First-principles data

Formula  Symmetry  System  Functional  net magnetic moment μ [μB per atom]
tetragonal MnMgGe  P4/nmm, tetragonal  -2.25% uniaxial strain parallel to [001]  WC  0.7